First-principles data

Crystal	Space group	Case	Theory	Remark	A_iso(²⁹Si) [MHz]	Anisotropic part b of the silicon-29 hyperfine interaction (where A∥ = a + 2b) [MHz]
diamond cubic elemental silicon	-	Fe_Si, charge 0, spin 2, about Cs symmetry, nucleus: Si with 3 Si at 2.34 to 2.36 Å and 1 Fe at 2.44 Å, 2.44 Å from the atom with the most spin	r2SCAN on HSE06 geometries	rough, as it's sensitive to the k-mesh; the isotropic part lacks core polarization	10.4	1.88
β-trisilicon tetranitride	P63/m	B_Si-B_Si, charge -1, spin 1/2, about Cs symmetry, nucleus: Si with 4 N at 1.73 to 1.76 Å, 3.28 Å from the atom with the most spin, mean of 4 alike	DFT-HSE06	the isotropic part lacks core polarization	2.73	-0.55
zincblende SiGe	F-43m	V_Si-V_Ge, an ordered alloy, charge -3, spin 1/2, about C1 symmetry, nucleus: Si with 3 Ge at 2.41 to 2.51 Å, 5.55 Å from the atom with the most spin	r2SCAN on HSE06 geometries	sensitive to the k-mesh; rough, as it's sensitive to the k-mesh; the isotropic part lacks core polarization	33.3	0.35
4H-carborundum	P63mc	V_C-Al_Si, 4H polytype, charge 0, spin 1/2, on the hexagonal site of C and the quasi-cubic site of Si, about Cs symmetry, nucleus: Si with 4 C at 1.88 Å, 3.01 Å from the atom with the most spin	DFT-HSE06	the isotropic part lacks core polarization	-27.3	-2.66
α-quartz silicon(IV) oxide	-	Ge_Si-Ge_Si, charge -1, spin 1/2, about C1 symmetry, nucleus: Si with 4 O at 1.58 to 1.63 Å, 3.2 Å from the atom with the most spin	DD-PBE0 on HSE06 geometries	this charge is never the stable one; the isotropic part lacks core polarization	-17.9	-1.01
Si2N2O	Cmc21	N on O's site next to a vacancy of O, charge +2, spin 1/2, about Cs symmetry, nucleus: Si with 1 O at 1.62 Å and 3 N at 1.71 to 1.73 Å, 3.88 Å from the atom with the most spin, mean of 2 alike	DD-PBE0 on HSE06 geometries	the isotropic part lacks core polarization	1.31	-0.30